First-principles data

Calculations on a neutral niobium monovacancy (V_{Nb}) in orthorhombic ordered Ta0.5Nb0.5P (No. 44) (cell size N_atoms = 32) with DFT-r2SCAN yield a density of states within about 0.4 eV of the Fermi level of 0.408 states/eV per atom.
With PBEsol+D3, we obtain for gallium-site zinc (Zn_{Ga}) in trigonal AlGaNAs (No. 156) (25% Zn doping) a density of states within about 0.4 eV of the Fermi level of 0.136 states/eV per atom.